Calculated properties

Hf5NbRu6 (space group Immm) was studied in PBEsol, where its lowest zone-centre optic mode frequency (negative when imaginary) equals 97.00 cm⁻¹. Within SevenNet-l3i5 (machine-learned potential), Hf2WSi2 (space group P4/mbm) is found to have a lowest zone-centre optic mode frequency (negative when imaginary) of 81.46 cm⁻¹. CoPt2Ni2 (space group R3m) was studied in MACE-MPA-0 (machine-learned potential), where its lowest zone-centre optic mode frequency (negative when imaginary) equals 45.25 cm⁻¹. Within PBEsol, Sc6Te2Se (space group C2/m) is found to have a lowest zone-centre optic mode frequency (negative when imaginary) of 80.26 cm⁻¹.